First-principles data

| compound | space group | system | method | remark | result |
|---|---|---|---|---|---|
| Ba2 O6 Te1 Zn1 | Fm-3m, #225 | negative charge carriers (e⁻) | HSE06 + SOC | - | thermoelectric power (TEP) at 900 K with doping of 1e+18 per cubic centimetre -460 μV/K; thermoelectric power (TEP) at 900 K with doping of 1e+19 per cubic centimetre -266 μV/K; thermoelectric power (TEP) at 900 K with doping of 1e+20 per cubic centimetre -102 μV/K |
| Ni2 Pd2 Sb4 Zr3 | Pm, #6 | hole transport | r2SCAN + SOC | The undoped crystal's own electrons and holes change the coefficient by 10 μV/K or more up to 10²¹ per cm³ at 300 K, up to 10²¹ at 600 K and up to 10²¹ at 900 K, and the second set's often at heavier doping and lower temperature too. Those values, of which some even have their sign reversed, hang on the overlap, and on giving electrons and holes the same relaxation time. HSE06 gives these bands no gap | thermoelectric power (TEP) at 900 K with doping of 1e+18 per cubic centimetre -34 μV/K; thermoelectric power (TEP) at 900 K with doping of 1e+19 per cubic centimetre -34 μV/K; thermoelectric power (TEP) at 900 K with doping of 1e+20 per cubic centimetre -33 μV/K; thermoelectric power (TEP) at 900 K with doping of 1e+21 per cubic centimetre -21 μV/K |
| Na1 P2 S6 Sb1 | P2_1, #4 | hole transport | r2SCAN + SOC | - | thermoelectric power (TEP) at 900 K with doping of 1e+18 per cubic centimetre 765 μV/K; thermoelectric power (TEP) at 900 K with doping of 1e+19 per cubic centimetre 567 μV/K; thermoelectric power (TEP) at 900 K with doping of 1e+20 per cubic centimetre 370 μV/K; thermoelectric power (TEP) at 900 K with doping of 1e+21 per cubic centimetre 183 μV/K |
| O11 Sn4 Sr4 | P1, #1 | hole transport | HSE06 + SOC | - | thermoelectric power (TEP) at 900 K with doping of 1e+18 per cubic centimetre 642 μV/K; thermoelectric power (TEP) at 900 K with doping of 1e+19 per cubic centimetre 444 μV/K; thermoelectric power (TEP) at 900 K with doping of 1e+20 per cubic centimetre 247 μV/K; thermoelectric power (TEP) at 900 K with doping of 1e+21 per cubic centimetre 70 μV/K |